compound, symmetry, functional, result
rhombohedral Na3TiIr3S8, "R-3m, No. 166", r2SCAN, Vzz at the Ir nucleus -11.7 ×10²¹ V/m²; asymmetry parameter η of the Ir EFG tensor 0.13; Ir NQCC (absolute value) 231 MHz; highest pure quadrupole resonance frequency of iridium 116 MHz
hexagonal NbNiAu, "P-6m2, No. 187", r2SCAN, Vzz at the Au nucleus 15.1 ×10²¹ V/m²; asymmetry parameter η of the Au EFG tensor 0.00; Au NQCC (absolute value) 200 MHz; highest pure quadrupole resonance frequency of gold 100 MHz
KAuPSeS2, C2/m, r2SCAN+rVV10, Vzz at the Au nucleus -50.4 ×10²¹ V/m²; asymmetry parameter η of the Au EFG tensor 0.12
monoclinic Sr2Au2In3, "C2/m, No. 12", r2SCAN, Vzz at the Au nucleus 10.7 ×10²¹ V/m²; asymmetry parameter η of the Au EFG tensor 0.56
tetragonal Mg2Ir3PtSi4, "P-4m2, No. 115", r2SCAN, Vzz at the Pt nucleus 23.0 ×10²¹ V/m²; asymmetry parameter η of the Pt EFG tensor 0.00
monoclinic Ba8Pt4Au, "Cm, No. 8", r2SCAN, Vzz at the Au nucleus -4.90 ×10²¹ V/m²; asymmetry parameter η of the Au EFG tensor 0.57; Au NQCC (absolute value) 64.8 MHz; highest pure quadrupole resonance frequency of gold 34.1 MHz
tetragonal Li3TiPt4, "I4/mmm, No. 139", r2SCAN, Vzz at the Pt nucleus -6.83 ×10²¹ V/m²; asymmetry parameter η of the Pt EFG tensor 0.53
LaRhIrGa2, P4/nmm, r2SCAN, Vzz at the Ir nucleus -13.2 ×10²¹ V/m²; asymmetry parameter η of the Ir EFG tensor 0.00; Ir NQCC (absolute value) 260 MHz; highest pure quadrupole resonance frequency of iridium 130 MHz
tetragonal La2AuO2, "I4/mmm, No. 139", r2SCAN, Vzz at the Au nucleus 33.5 ×10²¹ V/m²; asymmetry parameter η of the Au EFG tensor 0.00
tetragonal Mg6CrVO8, "P4/mmm, No. 123", r2SCAN+U, Vzz at the V nucleus -0.15 ×10²¹ V/m²; V NQCC (absolute value) 0.186 MHz; highest pure quadrupole resonance frequency of vanadium 0.040 MHz
trigonal NaBaIrF6, "P312, No. 149", r2SCAN, Vzz at the Ir nucleus 0.117 ×10²¹ V/m²; asymmetry parameter η of the Ir EFG tensor 0.00; Ir NQCC (absolute value) 2.30 MHz; highest pure quadrupole resonance frequency of iridium 1.15 MHz
orthorhombic Pt3Au2In8, "Cmmm, No. 65", r2SCAN, Vzz at the Au nucleus 6.96 ×10²¹ V/m²; asymmetry parameter η of the Au EFG tensor 0.09; Au NQCC (absolute value) 92.1 MHz; highest pure quadrupole resonance frequency of gold 46.1 MHz